[PBE0-D3(BJ)] gas-phase reaction Cu(guan)2 → Cu(guan) + guan, guan: N,N'-diisopropyl-2-dimethylamidoguanidinato: shortest Cu-N bond length to the leaving ligand in the reactant = 1.990 Å, longest Cu-N bond length to the leaving ligand in the reactant = 2.007 Å, summed Wiberg-Mayer bond order to the departing ligand = 0.64, Bader charge of the leaving ligand in the reactant = -0.52 e, vertical bond dissociation energy, electronic energy only = 391 kJ/mol